{"compound": "Mg2GeO4", "space_group": "I-42d", "method": "r2SCAN", "Voigt–Reuss–Hill shear modulus [GPa]": 40.81, "aggregate Young's modulus Y (VRH) [GPa]": 107.6, "C11 [GPa]": 122.4, "C12 [GPa]": 89.95, "C13 [GPa]": 79.94, "lab value": "Mg2GeO4 (spinel, Fd-3m): shear modulus 110 GPa (single crystal, 298 K)"}
{"compound": "In2Al5As4Sb3", "space_group": "R3m", "method": "PET-OMat-S (machine-learned potential)", "Voigt–Reuss–Hill shear modulus [GPa]": 28.24, "aggregate Young's modulus Y (VRH) [GPa]": 71.70, "C11 [GPa]": 91.00, "C12 [GPa]": 31.21, "C13 [GPa]": 29.43, "C33 [GPa]": 105.5}
{"compound": "AgZnInSe3", "space_group": "Cm", "method": "r2SCAN", "Voigt–Reuss–Hill shear modulus [GPa]": 17.48, "aggregate Young's modulus Y (VRH) [GPa]": 47.43, "ν_VRH": 0.357, "longitudinal acoustic velocity (polycrystalline average) [km/s]": 3.759, "transverse wave speed cT in a polycrystalline solid [km/s]": 1.772}
{"compound": "Ag2SnSbS4", "space_group": "P2/m", "method": "PET-OMat-S (machine-learned potential)", "Voigt–Reuss–Hill shear modulus [GPa]": 19.31, "aggregate Young's modulus Y (VRH) [GPa]": 52.71, "ν_VRH": 0.365, "longitudinal acoustic velocity (polycrystalline average) [km/s]": 3.984, "transverse wave speed cT in a polycrystalline solid [km/s]": 1.837, "Debye temperature (elastic) [K]": 222.6}
{"compound": "InCu2Sb", "space_group": "P2_1/m", "method": "PET-OMat-S (machine-learned potential)", "Voigt–Reuss–Hill shear modulus [GPa]": 23.17, "aggregate Young's modulus Y (VRH) [GPa]": 61.78, "ν_VRH": 0.333, "longitudinal acoustic velocity (polycrystalline average) [km/s]": 3.400, "transverse wave speed cT in a polycrystalline solid [km/s]": 1.700, "Debye temperature (elastic) [K]": 213.4}
{"compound": "Ni7Cd", "space_group": "Fm-3m", "method": "r2SCAN", "remark": "doubtful", "Voigt–Reuss–Hill shear modulus [GPa]": 82.84, "aggregate Young's modulus Y (VRH) [GPa]": 216.6, "C11 [GPa]": 250.7, "C12 [GPa]": 155.1, "C44 [GPa]": 119.7, "ν_VRH": 0.307}
{"compound": "WZn7", "space_group": "I4/mmm", "method": "PET-OMat-S (machine-learned potential)", "Voigt–Reuss–Hill shear modulus [GPa]": 57.16, "aggregate Young's modulus Y (VRH) [GPa]": 146.9, "C11 [GPa]": 185.9, "C12 [GPa]": 67.28, "C13 [GPa]": 88.71, "C33 [GPa]": 161.3}
{"compound": "Ta4ReWMnFe", "space_group": "Pmm2", "method": "PET-OMat-S (machine-learned potential)", "Voigt–Reuss–Hill shear modulus [GPa]": 103.7, "aggregate Young's modulus Y (VRH) [GPa]": 271.6, "ν_VRH": 0.309, "longitudinal acoustic velocity (polycrystalline average) [km/s]": 4.843, "transverse wave speed cT in a polycrystalline solid [km/s]": 2.546, "Debye temperature (elastic) [K]": 339.1}
{"compound": "CrRuIr2", "space_group": "P4/mmm", "system": "cell parameters taken from NbRuIr2", "method": "MACE-MPA-0 (machine-learned potential)", "Voigt–Reuss–Hill shear modulus [GPa]": 161.7, "aggregate Young's modulus Y (VRH) [GPa]": 378.5, "C11 [GPa]": 375.8, "C12 [GPa]": 102.9, "C13 [GPa]": 99.79, "C33 [GPa]": 367.0}
{"compound": "Ba2IrZnO6", "space_group": "Fm-3m", "method": "MACE-MPA-0 (machine-learned potential)", "Voigt–Reuss–Hill shear modulus [GPa]": 42.84, "aggregate Young's modulus Y (VRH) [GPa]": 114.2, "C11 [GPa]": 145.8, "C12 [GPa]": 98.30, "C44 [GPa]": 63.53, "ν_VRH": 0.333}
{"compound": "ZnTiBr6", "space_group": "Fm-3m", "method": "vdW-DF", "Voigt–Reuss–Hill shear modulus [GPa]": 10.31, "aggregate Young's modulus Y (VRH) [GPa]": 27.60, "C11 [GPa]": 42.67, "C12 [GPa]": 21.24, "C44 [GPa]": 10.06}
{"compound": "Co2Sn3", "space_group": "C2/m", "method": "PET-OMat-S (machine-learned potential)", "Voigt–Reuss–Hill shear modulus [GPa]": 31.66, "aggregate Young's modulus Y (VRH) [GPa]": 84.80, "energy relative to the P63/mmc phase [meV per atom]": 78.63, "ν_VRH": 0.339, "longitudinal acoustic velocity (polycrystalline average) [km/s]": 4.011, "transverse wave speed cT in a polycrystalline solid [km/s]": 1.978}